Computed values

Crystal, Symmetry, System, Functional, Remark, Result
AgCNTe, Pnnm, -, vdW-DF2, doubtful: it includes the strain energy of another functional's geometry, energy of formation 0.3 eV/atom
Rb2LiRhBr6, P-3m1, "(10-10) surface, 6.3 Å film", HSE12s+SOC, -, theoretical smallest direct gap 3.330 eV